Simulation summary

## MgTiB4 (Immm)
PET-MAD-S 1.6 (machine-learned potential) results
bulk modulus: 151 GPa

## RhPd2 (P-3m1)
r²SCAN results
density of states within about 0.4 eV of the Fermi level: 1.639 states/eV per atom

## Ga2SeS (P-6m2)
r²SCAN+rVV10 results
calculated widest gap near the Fermi level: 1.625 eV
calculated gap between filled and empty levels: 1.625 eV

## orthorhombic NaH2N, neutral N interstitial (N_{i}), 32-atom cell
r²SCAN results
net spin moment of the cell: 1 μB
largest spin moment on one atom: 0.350 μB

## YNbO4 (P21), neutral O vacancy (site 1 of 4), 24-atom cell, from the pure elements
MACE-MPA-0 (machine-learned potential) results
formation energy: 4.64 eV

## GeSiN2 (I-42d)
GGA-PBE results
volume: 12.3 Å³/atom

## wurtzite mercury telluride(10-10) (P63mc), 16.0 Å film
GGA-PBEsol results
surface energy: 0.16 J/m2

## CdInAlO4 (R3m), Ga at the Al position (Ga_{Al}), 1 in 4
GGA-PBE results
lattice constant a: 3.369 Å
lattice constant c: 27.26 Å
mean distance from the doped site to its 5 nearest neighbours: 1.983 Å
change in volume per atom: 1.105 %